First-principles data

compound & system & functional & remark & result \\
\hline
H-covered GaN(0001) surface & reaction SiH2(g) + H* → SiH3* (insertion in a surface bond) at a surface Ga atom, 0.75 ML H coverage, 1.05 nm² surface cell & rev-vdW-DF2//r²SCAN+rVV10 & not checked against measurements; a structure isn't fully relaxed & transition-state energy (relative to the separated reactants) -1.26 eV \\
gas-phase dissociative ionization e⁻ + tBuOH → (CH3)2COH⁺ + CH3 + 2 e⁻ & parent molecule: tert-butanol & r²SCAN-D4//ωB97X-D3(BJ) & - & thermochemical threshold energy at 0 K 9.41 eV \\